| formula | symmetry | case | functional | ionisation energy [eV] |
|---|---|---|---|---|
| Cu6TaNbS8 | P-4m2 | (100) surface, ending in half a plane of Cu2S2 over CuNbS2, Cu2S2 and CuTaS2, from the bulk band edges | r2SCAN | 5.02 |